triclinic Al2MgSi10O24 in P1 was studied in GGA-PBEsol, where its theoretical density equals 1.82 g cm⁻³ and its formation energy ΔEcp relative to the most competing phases equals 81 meV per atom.
BaCuGeO in I4/mmm was studied in r2SCAN+rVV10, where its shear modulus of elasticity equals 47 GPa and its Young modulus equals 118 GPa.
Within r²SCAN, a neutral O monovacancy in tetragonal ZrZnLi2O4 in I-4m2 (O-rich) is found to have a formation energy E_f of 5.09 eV.
Within r²SCAN, hexagonal Fe2Th2Cl in P63/mmc (remark: the magnetic order is undecided) is found to have a magnetic moment of 0.00 Bohr magnetons per atom.
tetragonal Cr2Sc4Mn3O12 in I41/amd was studied in r²SCAN, where its theoretical density equals 4.34 g cm⁻³, its formation energy ΔEcp relative to the most competing phases equals 21 meV per atom and its cohesive energy of the solid equals 6.15 eV/atom.
Within RPBE, an orthorhombic Ni4YCaSi4(131) slab in Cmmm (remark: on (131), next to Ca, Ni, Si and Y) is found to have a RPBE energy of N2 fragments coadsorbed on neighboring sites of -0.26 eV.
Within r²SCAN, orthorhombic CdAg2GeSe2S2 in Fmm2 is found to have a shallow-donor binding energy in the hydrogenic effective-mass approximation of 12.8 meV, an aB* of a hydrogen-like donor of 51.6 Å and a static dielectric constant for point-charge screening of 10.9.
Within r²SCAN, the (010) surface of Ca4IrPd in C2/c is found to have a ΔE_H* (r2SCAN) of -0.54 eV, an adsorption energy of CO calculated with the r²SCAN functional of -1.29 eV and a r2SCAN adsorption energy of H relative to that of CO of 0.75 eV.